DFT results

Task: estimate the PBEsol result for ordered Hg0.125Zn0.875S (#156).
Answer: second-order elastic constant C13 47.36 GPa, second-order elastic constant C33 141.6 GPa, second-order elastic constant C44 27.08 GPa, νH 0.318, polycrystalline longitudinal sound velocity 4.953 km s⁻¹ and vt (polycrystal) 2.557 km s⁻¹

Q: What does PBEsol give for Cs2SnCl5I (#107)?
A: The second-order elastic constant C13 is 7.89 GPa, the second-order elastic constant C33 is 14.47 GPa, the second-order elastic constant C44 is 7.27 GPa, the νH is 0.266, the polycrystalline longitudinal sound velocity is 2.205 km s⁻¹ and the vt (polycrystal) is 1.246 km s⁻¹.

Q: What does r²SCAN give for CsKSe (#131)?
A: The second-order elastic constant C13 is 9.89 GPa, the second-order elastic constant C33 is 25.26 GPa, the second-order elastic constant C44 is 2.64 GPa, the νH is 0.364, the polycrystalline longitudinal sound velocity is 2.601 km s⁻¹ and the vt (polycrystal) is 1.202 km s⁻¹.

Q: What does PBEsol give for CuInI4 (I-4)?
A: The second-order elastic constant C13 is 8.28 GPa, the second-order elastic constant C33 is 19.35 GPa, the second-order elastic constant C44 is 9.84 GPa, the νH is 0.211, the polycrystalline longitudinal sound velocity is 1.835 km s⁻¹ and the vt (polycrystal) is 1.110 km s⁻¹.

Task: estimate the GFN1-xTB (tight binding) result for TiSi3C4 (#115).
Answer: second-order elastic constant C13 133.3 GPa, second-order elastic constant C33 259.0 GPa, second-order elastic constant C44 83.76 GPa, νH 0.299, polycrystalline longitudinal sound velocity 9.513 km s⁻¹ and vt (polycrystal) 5.092 km s⁻¹

Task: estimate the PBEsol result for LaCoZnGa2 (I-4m2).
Answer: second-order elastic constant C13 79.31 GPa, second-order elastic constant C33 114.2 GPa, second-order elastic constant C44 35.27 GPa, largest single-site spin moment (m_max) 0.954 Bohr magnetons, νH 0.345 and polycrystalline longitudinal sound velocity 4.288 km s⁻¹

Q: What does PBEsol give for ordered CdS0.6Te0.4 (#119)?
A: The second-order elastic constant C13 is 45.52 GPa, the second-order elastic constant C33 is 59.12 GPa, the second-order elastic constant C44 is 21.29 GPa, the νH is 0.364, the polycrystalline longitudinal sound velocity is 3.676 km s⁻¹ and the vt (polycrystal) is 1.701 km s⁻¹.

Q: What does r²SCAN give for TiSiC2 (#186)?
A: The second-order elastic constant C13 is 122.5 GPa, the second-order elastic constant C33 is 277.3 GPa, the second-order elastic constant C44 is 61.19 GPa, the νH is 0.302, the polycrystalline longitudinal sound velocity is 9.249 km s⁻¹ and the vt (polycrystal) is 4.923 km s⁻¹.